DFT results

Zr2CS MAX phase, (11-20) surface, 5.1 Å thick layer by r2SCAN+rVV10 -> work function 3.40 eV
YSc2N3 [P2/m] by HSE03 -> calculated widest gap near the Fermi level 0.683 eV, calculated gap between filled and empty levels 0.683 eV
IrPt2PdSi4 [No. 6], In at the Si position (In_Si) (site 3 of 4), 1 in every 16 substituted by LDA -> density of states within about 0.4 eV of the Fermi level 0.221 states/eV per atom
Li2SiO3 [No. 36], Zn at the Li position (Zn_Li), 1 in every 12 substituted by PBE -> calculated widest gap near the Fermi level 4.099 eV, calculated gap between filled and empty levels 0.000 eV
ordered Mg0.5Zn0.5Cl2 [No. 12], two-dimensional (2D) nanosheet, 2 layers thick by PBE0@PBE -> calculated smallest direct gap 6.879 eV
baddeleyite-type HfO2, N at the O position (N_O) (4-fold site), doped with 6.25% nitrogen by LDA -> net spin moment of the cell 1 μB, largest spin moment on one atom 0.561 μB
PbSnTe2 [No. 123], (110) surface, 9.7 Å thick layer by RPBE (remark: doubtful: it includes the strain energy of another functional's geometry) -> surface energy 0.04 J/m2
Ti3NbLi4 [No. 229] by PBEsol -> bulk modulus 67 GPa